Calculated properties

Ru4LaCsGe4 (P4/mmm), (001)-oriented surface / DFT-PBE / electron work function: 1.41 eV
B2 ZnZr / r2SCAN+rVV10 / calculated E_gap: 0.00 eV
impurity atom of mercury in the Al13Ga19In4N36 lattice / HSE06 with charge correction, and PBE+U band edges corrected to HSE06 / PL energy: 2.21 eV
CdCl2 (P-3m1) / r2SCAN+rVV10 / total magnetic moment per atom: 0.00 μB per atom